DFT results

Pd16B3 (space group C2/c)
functional: DFT (r2SCAN)
shear modulus: 44 GPa
Young's modulus: 123 GPa

GaSiTe (space group P63mc)
functional: r²SCAN+D4
computed band gap: 0.92 eV

SnPbCs2Te4 (space group P-1)
functional: r²SCAN+rVV10
bulk modulus: 11 GPa

ordered PbZr0.5Ti0.5O3 (space group P4mm)
functional: DFT (r2SCAN)
formation energy: -2.62 eV per atom

Fe2Mn3Ge2Si (space group Cm)
functional: DFT (r2SCAN)
largest atomic moment: 3.49 μB
magnetisation: 0.00 T
size of the spin polarisation at Fermi level: 0.00 %
lead of parallel spins over the best other order: -28 meV per magnetic atom

NaCuCdGeS4 (space group I-4)
functional: HSE06+D3
formation energy: -0.68 eV per atom

Ir7MnLa16O48 (space group P-1)
functional: DFT (r2SCAN)
formation energy: -2.50 eV per atom

CrNb4Sb4 (110) (space group I4/m), slab: large
functional: RPBE
adsorption energy of H by RPBE: 0.46 eV
adsorption energy of OH by RPBE: -0.42 eV
adsorption energy of H less that of OH by RPBE: 0.88 eV

Cd2Sr3P2Se2 (space group R-3m)
functional: DD-RSH-CAM with spin-orbit coupling
computed band gap: 2.22 eV

Ta3Sc6C6S2Br (space group P-3m1)
functional: DFT (PBEsol)
density: 7.05 g/cm³
energy above competing phases: -5 meV/atom
states at Fermi level: 0.26 per eV per atom

Sn4CoFe4 (space group I4/m)
functional: DFT (r2SCAN)
density: 7.47 g/cm³
cohesive energy: 3.85 eV/atom
states at Fermi level: 0.326 per eV per atom

GaBeCuSe3 (space group P21)
functional: r²SCAN+rVV10
formation energy: -0.66 eV per atom